Computed values

| crystal | symmetry | theory | remark | result |
|---|---|---|---|---|
| ordered CdTe₀.₂S₀.₈ | No. 160 | HSE06+SOC | - | relaxation-time-normalized electrical conductivity of the undoped crystal at 300 K 0.0027 ×10¹⁸ per Ω m s; relaxation-time-normalized electrical conductivity of the undoped crystal at 600 K 0.12 ×10¹⁸ per Ω m s; relaxation-time-normalized electrical conductivity of the undoped crystal at 900 K 0.53 ×10¹⁸ per Ω m s |
| AgAuTe4 | P2/c | r²SCAN+SOC | The undoped crystal's own electrons and holes change the coefficient by 10 μV/K or more up to 10²⁰ per cm³ at 300 K, up to 10²⁰ at 600 K and up to 10²⁰ at 900 K, and the second set's often at heavier doping and lower temperature too. Those values, of which some even have their sign reversed, hang on the overlap, and on giving electrons and holes the same relaxation time. r2SCAN can close a real gap. HSE06 gives these bands a gap of 0.05 eV | intrinsic electrical conductivity in the most conductive direction divided by the relaxation time at 300 K 8.5 ×10¹⁸ per Ω m s; intrinsic electrical conductivity in the most conductive direction divided by the relaxation time at 600 K 14 ×10¹⁸ per Ω m s; intrinsic electrical conductivity in the most conductive direction divided by the relaxation time at 900 K 23 ×10¹⁸ per Ω m s; relaxation-time-normalized conductivity at 300 K (undoped, second-highest principal value) 7.9 ×10¹⁸ per Ω m s; relaxation-time-normalized conductivity at 600 K (undoped, second-highest principal value) 12 ×10¹⁸ per Ω m s; relaxation-time-normalized conductivity at 900 K (undoped, second-highest principal value) 18 ×10¹⁸ per Ω m s |
| Ru₃La₂Ge₅ | No. 72 | r²SCAN+SOC | The undoped crystal's own electrons and holes change the coefficient by 10 μV/K or more up to 10²¹ per cm³ at 300 K, up to 10²¹ at 600 K and up to 10²¹ at 900 K, and the second set's often at heavier doping and lower temperature too. Those values hang on the overlap, and on giving electrons and holes the same relaxation time. HSE06 gives these bands no gap | a-axis electrical conductivity per relaxation time σ/τ of the undoped material at 300 K 35 ×10¹⁸ per Ω m s; a-axis electrical conductivity per relaxation time σ/τ of the undoped material at 600 K 44 ×10¹⁸ per Ω m s; a-axis electrical conductivity per relaxation time σ/τ of the undoped material at 900 K 49 ×10¹⁸ per Ω m s; undoped electrical conductivity over relaxation time along the b axis at 300 K 20 ×10¹⁸ per Ω m s; undoped electrical conductivity over relaxation time along the b axis at 600 K 24 ×10¹⁸ per Ω m s; undoped electrical conductivity over relaxation time along the b axis at 900 K 28 ×10¹⁸ per Ω m s |
| SnSr₂Se₃ | No. 71 | HSE06+SOC | - | relaxation-time-normalized electrical conductivity of the undoped crystal at 900 K 0.00055 ×10¹⁸ per Ω m s |
| Ag6SeSF2 | P1 | r²SCAN+SOC | The undoped crystal's own electrons and holes change the coefficient by 10 μV/K or more up to 10¹⁸ per cm³ at 600 K and up to 10¹⁹ at 900 K, and the second set's often at heavier doping and lower temperature too. Those values, of which some even have their sign reversed, hang on the gap, and on giving electrons and holes the same relaxation time. r2SCAN usually makes a gap too narrow. HSE06 gives these bands a gap of 1.28 eV | relaxation-time-normalized electrical conductivity of the undoped crystal at 600 K 0.0055 ×10¹⁸ per Ω m s; relaxation-time-normalized electrical conductivity of the undoped crystal at 900 K 0.10 ×10¹⁸ per Ω m s |
| YTa3N6 | P21/m | HSE06+SOC | - | intrinsic electrical conductivity in the most conductive direction divided by the relaxation time at 600 K 2.5e-05 ×10¹⁸ per Ω m s; intrinsic electrical conductivity in the most conductive direction divided by the relaxation time at 900 K 0.0032 ×10¹⁸ per Ω m s; relaxation-time-normalized conductivity at 600 K (undoped, second-highest principal value) 2e-05 ×10¹⁸ per Ω m s; relaxation-time-normalized conductivity at 900 K (undoped, second-highest principal value) 0.0023 ×10¹⁸ per Ω m s; undoped electrical conductivity over relaxation time along the third principal axis at 600 K 7.9e-06 ×10¹⁸ per Ω m s; undoped electrical conductivity over relaxation time along the third principal axis at 900 K 0.00098 ×10¹⁸ per Ω m s |
| CuYBaTeSe₂ | No. 63 | r²SCAN+SOC | The undoped crystal's own electrons and holes change the coefficient by 10 μV/K or more up to 10¹⁸ per cm³ at 900 K, and the second set's often at heavier doping and lower temperature too. Those values hang on the gap, and on giving electrons and holes the same relaxation time. r2SCAN usually makes a gap too narrow. HSE06 gives these bands a gap of 1.32 eV | relaxation-time-normalized electrical conductivity of the undoped crystal at 600 K 0.00060 ×10¹⁸ per Ω m s; relaxation-time-normalized electrical conductivity of the undoped crystal at 900 K 0.021 ×10¹⁸ per Ω m s |
| C₇H₂Ag₂O₆ | No. 15 | r²SCAN+SOC | - | intrinsic electrical conductivity in the most conductive direction divided by the relaxation time at 900 K 0.00011 ×10¹⁸ per Ω m s; relaxation-time-normalized conductivity at 900 K (undoped, second-highest principal value) 4.8e-05 ×10¹⁸ per Ω m s; undoped electrical conductivity over relaxation time along the third principal axis at 900 K 3e-05 ×10¹⁸ per Ω m s |
| KSe₃ | No. 5 | r²SCAN+SOC | The undoped crystal's own electrons and holes change the coefficient by 10 μV/K or more up to 10¹⁸ per cm³ at 600 K and up to 10¹⁹ at 900 K, and the second set's often at heavier doping and lower temperature too. Those values, of which some even have their sign reversed, hang on the gap, and on giving electrons and holes the same relaxation time. r2SCAN usually makes a gap too narrow. HSE06 gives these bands a gap of 1.12 eV | intrinsic electrical conductivity in the most conductive direction divided by the relaxation time at 300 K 1e-05 ×10¹⁸ per Ω m s; intrinsic electrical conductivity in the most conductive direction divided by the relaxation time at 600 K 0.017 ×10¹⁸ per Ω m s; intrinsic electrical conductivity in the most conductive direction divided by the relaxation time at 900 K 0.25 ×10¹⁸ per Ω m s; relaxation-time-normalized conductivity at 300 K (undoped, second-highest principal value) 5.2e-06 ×10¹⁸ per Ω m s; relaxation-time-normalized conductivity at 600 K (undoped, second-highest principal value) 0.0075 ×10¹⁸ per Ω m s; relaxation-time-normalized conductivity at 900 K (undoped, second-highest principal value) 0.11 ×10¹⁸ per Ω m s |
| monoclinic silver(II) oxide | - | HSE06+SOC | - | relaxation-time-normalized electrical conductivity of the undoped crystal at 600 K 0.0065 ×10¹⁸ per Ω m s; relaxation-time-normalized electrical conductivity of the undoped crystal at 900 K 0.17 ×10¹⁸ per Ω m s |
| InCuY₂S₄ | No. 63 | r²SCAN+SOC | The undoped crystal's own electrons and holes change the coefficient by 10 μV/K or more up to 10¹⁸ per cm³ at 900 K, and the second set's often at heavier doping and lower temperature too. Those values hang on the gap, and on giving electrons and holes the same relaxation time. r2SCAN usually makes a gap too narrow. HSE06 gives these bands a gap of 1.35 eV | a-axis electrical conductivity per relaxation time σ/τ of the undoped material at 600 K 0.0025 ×10¹⁸ per Ω m s; a-axis electrical conductivity per relaxation time σ/τ of the undoped material at 900 K 0.074 ×10¹⁸ per Ω m s; undoped electrical conductivity over relaxation time along the b axis at 600 K 0.0013 ×10¹⁸ per Ω m s; undoped electrical conductivity over relaxation time along the b axis at 900 K 0.032 ×10¹⁸ per Ω m s; c-axis electrical conductivity per relaxation time σ/τ of the undoped material at 600 K 0.00033 ×10¹⁸ per Ω m s; c-axis electrical conductivity per relaxation time σ/τ of the undoped material at 900 K 0.0079 ×10¹⁸ per Ω m s |
| ordered Sb₂Te₁.₅Se₁.₅ | No. 8 | r²SCAN+SOC | The undoped crystal's own electrons and holes change the coefficient by 10 μV/K or more up to 10¹⁸ per cm³ at 300 K, up to 10¹⁹ at 600 K and up to 10²⁰ at 900 K, and the second set's often at heavier doping and lower temperature too. Those values hang on the gap, and on giving electrons and holes the same relaxation time. r2SCAN usually makes a gap too narrow. HSE06 gives these bands a gap of 0.06 eV | undoped electrical conductivity over relaxation time along the third principal axis at 300 K 0.15 ×10¹⁸ per Ω m s; undoped electrical conductivity over relaxation time along the third principal axis at 600 K 0.49 ×10¹⁸ per Ω m s; undoped electrical conductivity over relaxation time along the third principal axis at 900 K 1.2 ×10¹⁸ per Ω m s |
| Ti₂Pr₂O₅S₂ | No. 139 | r²SCAN+SOC | The undoped crystal's own electrons and holes change the coefficient by 10 μV/K or more up to 10¹⁸ per cm³ at 900 K, and the second set's often at heavier doping and lower temperature too. Those values hang on the gap, and on giving electrons and holes the same relaxation time. r2SCAN usually makes a gap too narrow. In the DFT code and without spin-orbit coupling, HSE06 gives these bands a gap of 2.05 eV | relaxation-time-normalized electrical conductivity of the undoped crystal at 600 K 0.00012 ×10¹⁸ per Ω m s; relaxation-time-normalized electrical conductivity of the undoped crystal at 900 K 0.0078 ×10¹⁸ per Ω m s |
| Ba2Ge | Pnma | HSE06+SOC | - | a-axis electrical conductivity per relaxation time σ/τ of the undoped material at 300 K 0.0014 ×10¹⁸ per Ω m s; a-axis electrical conductivity per relaxation time σ/τ of the undoped material at 600 K 0.091 ×10¹⁸ per Ω m s; a-axis electrical conductivity per relaxation time σ/τ of the undoped material at 900 K 0.50 ×10¹⁸ per Ω m s; undoped electrical conductivity over relaxation time along the b axis at 300 K 0.0033 ×10¹⁸ per Ω m s; undoped electrical conductivity over relaxation time along the b axis at 600 K 0.20 ×10¹⁸ per Ω m s; undoped electrical conductivity over relaxation time along the b axis at 900 K 1.0 ×10¹⁸ per Ω m s |
| Cd₂HgSe₃ | No. 9 | HSE06+SOC | - | intrinsic electrical conductivity in the most conductive direction divided by the relaxation time at 600 K 0.0014 ×10¹⁸ per Ω m s; intrinsic electrical conductivity in the most conductive direction divided by the relaxation time at 900 K 0.036 ×10¹⁸ per Ω m s; relaxation-time-normalized conductivity at 600 K (undoped, second-highest principal value) 0.0014 ×10¹⁸ per Ω m s; relaxation-time-normalized conductivity at 900 K (undoped, second-highest principal value) 0.036 ×10¹⁸ per Ω m s; undoped electrical conductivity over relaxation time along the third principal axis at 600 K 0.0014 ×10¹⁸ per Ω m s; undoped electrical conductivity over relaxation time along the third principal axis at 900 K 0.036 ×10¹⁸ per Ω m s |
| α-As2Te3 | C2/m | r²SCAN+SOC | The undoped crystal's own electrons and holes change the coefficient by 10 μV/K or more up to 10¹⁹ per cm³ at 600 K and up to 10²⁰ at 900 K, and the second set's often at heavier doping and lower temperature too. Those values, of which some even have their sign reversed, hang on the gap, and on giving electrons and holes the same relaxation time. r2SCAN usually makes a gap too narrow. HSE06 gives these bands a gap of 0.58 eV | undoped electrical conductivity over relaxation time along the third principal axis at 300 K 0.00016 ×10¹⁸ per Ω m s; undoped electrical conductivity over relaxation time along the third principal axis at 600 K 0.066 ×10¹⁸ per Ω m s; undoped electrical conductivity over relaxation time along the third principal axis at 900 K 0.59 ×10¹⁸ per Ω m s |